## ScGa$_{11}$Ge$_{6}$O$_{30}$ [P1]
r2SCAN+rVV10 results
remark: doubtful: it includes the strain energy of another functional's geometry
ΔE$_{mix}$ vs. C2/c Sc$_{2}$GeO$_{5}$ and C2/c Ga$_{2}$GeO$_{5}$: 7.754 meV per atom

## Sc$_{4}$Ga$_{2}$Ge$_{3}$O$_{15}$ [Cc]
r2SCAN+rVV10 results
remark: doubtful: it includes the strain energy of another functional's geometry
ΔE$_{mix}$ vs. C2/c Sc$_{2}$GeO$_{5}$ and C2/c Ga$_{2}$GeO$_{5}$: 16.39 meV per atom

## Sc$_{7}$Ga$_{5}$Ge$_{6}$O$_{30}$ [P1]
r2SCAN+rVV10 results
remark: doubtful: it includes the strain energy of another functional's geometry
ΔE$_{mix}$ vs. C2/c Sc$_{2}$GeO$_{5}$ and C2/c Ga$_{2}$GeO$_{5}$: 25.33 meV per atom